With DFT (r2SCAN), we obtain for Zr5ScSn2 (I4/mmm, #139) a bulk elastic modulus of 99 GPa.
With r²SCAN+rVV10, we obtain for a 2D sheet of chromium selenide bromide (P3m1, #156) (1-layer slab) a cleavage energy Ecl of 0.3 J m-2.
Calculations on a Se_Cl center (site 2 of 2) in Ag4Cl3Br (I-42m, #121) (substituted fraction x = 1/12) with PET-OMat-S (machine-learned potential) yield a ΔE_sub of 1.5 eV.
With DFT-PBEsol, we obtain for Ca3AuIn3Ge2 (P31m, #157) a D(E) averaged from about 0.4 eV below to about 0.4 eV above EF of 0.226 states/eV per atom.